Calculated properties

the reaction Ru(C2H5)Cp(CO)2* → RuCp(CO)2* + C2H5* on Ru(10-15) precovered with 11.8 H per nm², 1.69 nm² cell | rev-vdW-DF2 (remark: this method missed its lab check on clean surfaces' barriers) | activation barrier relative to the adsorbed reactant 0.46 eV | E_TS − E(gas-phase reactant) -1.59 eV